{"formula": "Ca4ScMg5", "sg": "No. 123", "xc": "r²SCAN", "site-projected magnetic moment of Sc [Bohr magnetons]": 0.17}
{"formula": "Sr2CuRhO6", "sg": "No. 87", "xc": "r²SCAN", "site-projected magnetic moment of Cu [Bohr magnetons]": 0.79, "site-projected magnetic moment of Rh [Bohr magnetons]": 1.16}
{"formula": "Ba3CrNb2O9", "sg": "P-3m1", "xc": "r2SCAN+U", "site-projected magnetic moment of Cr [Bohr magnetons]": 2.33, "site-projected magnetic moment of Nb [Bohr magnetons]": -0.20}
{"formula": "Ba2PdCmO6", "sg": "No. 225", "xc": "r²SCAN", "site-projected magnetic moment of Pd [Bohr magnetons]": 0.13, "site-projected magnetic moment of curium [Bohr magnetons]": 5.57, "site-projected magnetic moment of O [Bohr magnetons]": -0.05}